WC run on Yb3InC (Pm-3m), -0.5% [111] uniaxial strain finished: computed band-gap energy = 0.0 eV
DFT (r2SCAN) run on AuCuO (P2_1/m) finished: harmonic mean of the directional hole effective masses = 0.406 m_0
DFT-PBEsol run on UCuP2 (P4/nmm) finished: K_0 = 136 GPa
DFT (r2SCAN) run on ScWMo4 (C2/m) finished: atomic volume = 16 Å³/atom
PBEsol+D3(BJ) run on Cs2SI2Br4 (I4/mmm) finished: average electron effective mass = 0.37 m_0
PET-OMat-S (machine-learned potential) run on ScNi3Ga2 (P6_3/mmc), -1% [0001] uniaxial strain finished: elastic strain energy = 0.618 meV per atom, σ (uniaxial, tension positive) = -1.462 GPa
DFT (r2SCAN) run on ordered Al0.5In0.5CrO4 (P-3m1) finished: harmonic mean of the directional hole effective masses = 1.162 m_0
DFT-PBEsol run on Ti3SnN (Cmcm) finished: E_f = -1.1 eV/atom
mBJ run on MgSnP2O8 (C2/m) finished: average electron effective mass = 0.73 m_0
PET-OMat-S (machine-learned potential) run on Au2CuAlTe4 (P1) finished: atomic volume = 29 Å³/atom
DFT (r2SCAN) run on PbSn2S3 (P-3m1), -1.5% [1-100] uniaxial strain finished: unit-cell edge length a = 4.106 Å, lattice constant c = 10.22 Å, mass density = 5.963 g/cm3, average nearest-neighbour interatomic distance = 2.908 Å, shortest S–neighbor distance in the first coordination shell = 2.894 Å, longest S–X distance (X = first-shell neighbor) = 2.976 Å
r2SCANh run on wurtzstannite Cu2HgGeS4 finished: computed band-gap energy = 1.1 eV; vs observed: band gap 1.6 eV (high-temperature orthorhombic)
WC run on MnFe4Pt3Ni4 (Pmmm) finished: density of states N(E) averaged over approximately E_F ± 0.4 eV = 0.919 states/eV per atom, spin polarisation in the vicinity of the Fermi level = -43.48 %, maximum atom-resolved spin moment = 3.361 μB
hybrid DFT (HSE06) run on Ca3In2O6 (I4/mmm) finished: computed smallest direct gap = 3.370 eV, optical transition energy (median) = 8.894 eV
MVS run on HgTl2PbBr4 (C2/m) finished: average electron effective mass = 0.35 m_0
HLE16 run on SrCu2O2 (I4_1/amd) finished: harmonic mean of the directional hole effective masses = 1.337 m_0
hybrid DFT (HSE06) run on Pt2Co3Si4 (P3m1) finished: E_f = -0.1 eV/atom
DFT (r2SCAN) run on Pt5Ni (P4/mmm), spins ferromagnetic (remark: doubtful) finished: net magnetization = 0.5 μB/atom
rMS-RPBEl run on ε-CoSi finished: atomic volume = 11 Å³/atom
DFT (r2SCAN) run on Na3Mn2BiO6 (C2/m), under 5 GPa finished: atomic volume = 12 Å³/atom
SevenNet-l3i5+D3(BJ) (machine-learned potential) run on BaAl2ZrO6 (R-3) finished: atomic volume = 15 Å³/atom
MACE-MPA-0+D3(BJ) (machine-learned potential) run on C12F8N4S2 (C2/m), at 3 GPa finished: atomic volume = 12 Å³/atom
DFT-PBEsol run on CsCuF6 (R-3) finished: K_0 = 14 GPa
DFT-PBEsol run on Zr3Pd4Sb4 (I-42m) finished: computed smallest direct gap = 1.087 eV
DFT (r2SCAN) run on ZnSe (P4_2/mnm) finished: average electron effective mass = 0.14 m_0; vs observed: ZnSe (zincblende, F-43m): electron mass 0.14 m_e
DFT (r2SCAN) run on Ti2Nb2RuAl7 (Imm2) finished: atomic volume = 16 Å³/atom
DFT-PBEsol run on CaMnSb2 (P4/nmm) finished: K_0 = 47 GPa
DFT-PBEsol run on KCu2PSe4 (I222) finished: lowest zone-center optical phonon frequency (negative if imaginary) = -45.98 cm^-1
PET-OMat-S (machine-learned potential) run on Ru4IrCoSi2 (P-4m2) finished: atomic volume = 13 Å³/atom
LC-ωPBE run on Ba2P2O7 (C2/m) finished: computed smallest direct gap = 12.26 eV, optical transition energy (median) = 20.34 eV
MACE-MPA-0 (machine-learned potential) run on Sr3GeS (Pm-3m) (remark: without LO-TO splitting) finished: maximum zone-center phonon frequency (no LO-TO splitting) = 256 cm^-1
MACE-MPA-0 (machine-learned potential) run on Au4Ag2Cd3 (C2/m), ε_biax = -2.4% in the (010) plane, all other strains zero finished: elastic strain energy = 15.46 meV per atom, mean biaxial stress (tension positive) = -5.754 GPa